Simulation summary

Mg6Se5S (#12), holes | r2SCAN+SOC | S at carrier concentration 1e+18 cm⁻³ and T = 600 K 676 μV K⁻¹ | S at carrier concentration 1e+19 cm⁻³ and T = 600 K 478 μV K⁻¹ | S at carrier concentration 1e+20 cm⁻³ and T = 600 K 286 μV K⁻¹ | S at carrier concentration 1e+21 cm⁻³ and T = 600 K 123 μV K⁻¹